First-principles data

## wurtzite gallium nitride, As_N-Be_Ga pair, in the q = -1 charge state
DFT (r2SCAN) results
remark: such values missed their lab check
initial-state N 1s BE shift vs. the perfect crystal (avg. of 3 atoms, 2.2 Å from defect center): -0.84 eV
N 1s XPS binding energy shift from the pristine host (initial-state approximation, one atom 3.2 Å away from the defect center): -0.55 eV

## amorphous Ga-Zn mixed oxide with a molar Ga-to-Zn ratio of 5:1, O atom (bonded to 3 Ga at 1.91 to 1.98 Å), defect-free quenched configuration #8
LAK on r2SCAN geometries results
remark: such values missed their lab check; a learned potential made the glass
¹⁷O quadrupolar coupling constant C_Q: 5.61 MHz

## clean Ti(0001) single-crystal surface, ordered monolayer of the thiol C4H10S (R-SH → RS* + ½ H2, R = butyl), 4.49 × 10¹⁴ molecules/cm², 1 per cell
optB88-vdW on rev-vdW-DF2 geometries results
remark: this kind of calculation missed its lab check; r2SCAN+rVV10's magnetism here may be an artefact; such changes were mostly too negative; noisy by about 0.05 eV; without spin, though the layer may be magnetic
work function shift relative to the uncoated surface: -1.92 eV

## tantalum disilicide (P6_222), vacancy-assisted Sn migration, on the Si sublattice, in a pair with one Si vacancy
DFT (r2SCAN) results
Bader charge of Sn in the lowest-energy configuration: -0.12 e
magnetic moment of Sn in the lowest-energy state: 0 μ_B
ΔV_rel (ground state): 7.5 Å^3
minimum Sn-Ta distance in the ground state: 2.66 Å
minimum Sn-Si distance in the ground state: 2.68 Å

## HF2⁻-induced Si–H bond rupture in Si(SiH3)3-H (a molecular model of silicon) in aqueous media, 4 additional explicit water molecules, 1 M etchant, direct pathway without an adduct, not the lowest path found
ωB97M-V/C-PCM//B3LYP-D4 results
remark: this method missed its lab check
Gibbs energy of activation at 25 °C taken as the largest increase from the reactants or any preceding minimum: 105.6 kJ/mol

## a-In–Ga–Zn–O with cation ratio In:Ga:Zn = 5:1:6, In atom (bonded to 5 O and 1 H; to 5 O without the defect; 2.24 Å from the defect) at an O vacancy with one H 2.7 Å away (charge -1; as H on metal; the missing O was bonded to 1 In, 1 Ga and 1 Zn; the metals nearest to the vacant site are Ga at 1.6 Å, Zn at 1.7 Å, In at 2.3 Å, Zn at 3.2 Å and Zn at 3.7 Å)
DFT (r2SCAN) results
remark: such values missed their lab check, which had only other elements; a learned potential made the glass; it may ionize in a larger cell; metals trap two of the electrons, and in HSE06 such forms are almost never as stable as charge +1
C_Q(¹¹⁵In): 191 MHz
ηQ: 0.82

## silica (P4_12_12), low cristobalite, [110] uniaxial tensile loading, transverse and shear stresses relaxed
DFT (r2SCAN) results
stored elastic energy at 1% elongation: 0.2 meV/atom
stored elastic energy at 2.5% elongation: 1.6 meV/atom
stored elastic energy at 5% elongation: 6.5 meV/atom

## interstitial O2 molecule in amorphous In-Ga-Zn oxide (In:Ga:Zn = 3:1:2)
DFT (r2SCAN) results
remark: a learned potential made the glass; not checked against measurements, and a related check on crystals missed
standard deviation of the (0/-1) charge transition level across sites adjacent to voids: 0.33 eV

## the gas-phase oxidative addition Mo(CH2CHCHCH2)2 + H2O → MoH(CH2CHCHCH2)2(OH)
PBE0-D3(BJ)//ωB97X-D3(BJ) results
remark: the same calculation in ωB97M-V missed its lab check on activation energies
activation enthalpy ΔH‡ at 298 K for the triplet pathway from isolated reactants: 100.5 kJ/mol

## monoclinic ZrO2 (P21/c), W on Zr's site, charge 0, spin 1, about C1 symmetry, nucleus: O with 1 W at 2.02 Å and 2 Zr at 2.07 to 2.18 Å, 2.02 Å from the atom with the most spin
hybrid DFT (HSE06) results
a_iso(¹⁷O): -0.37 MHz
anisotropic ¹⁷O hyperfine coupling constant b (A∥ = a + 2b): -2.15 MHz
nuclear quadrupole coupling constant of ¹⁷O: -2.22 MHz
quadrupolar asymmetry parameter ηQ: 0.71
Voronoi spin population of the atom: 0.054 electrons
p contribution to the site's PAW-sphere spin magnetisation: 0.011 electrons

## isolated slab of 6 cation layers cleaved from bulk rutile GeO2 (P42/mnm) along the (110) plane, La-doped on Ge sites in a 2×1 cell, 2 La and 1 O vacancy per 36 Å² cell, bare, dopants in the middle layers
one-shot HSE06 on r2SCAN+rVV10 orbitals and geometries results
remark: not checked against measurements; the k-mesh can miss a band edge
IP (surface with the higher vacuum level): 9.07 eV
depth of the valence band maximum below the lower of the two surface vacuum levels: 7.31 eV
electron affinity χ on the side with the higher vacuum level: 7.29 eV
electron affinity χ at the face with the lower vacuum level: 5.53 eV
theoretical energy gap (counting any surface states): 1.8 eV

## amorphous In-Ga-Zn oxide (In:Ga:Zn = 1:2:1), Ga atom (bonded to 4 O; 3.64 Å from the defect) at an O vacancy (charge +2; the missing O was bonded to 1 In and 2 Ga; nearest metals Ga at 2.1 Å, Ga at 2.3 Å, In at 3.2 Å, In at 3.4 Å and Ga at 3.5 Å)
LAK on r2SCAN geometries results
remark: such values missed their lab check; a learned potential made the glass; the structure isn't a minimum in HSE06; includes a lasting rearrangement of the glass; the sign means little, as η is near 1
NQCC C_Q for Ga-71: 16.3 MHz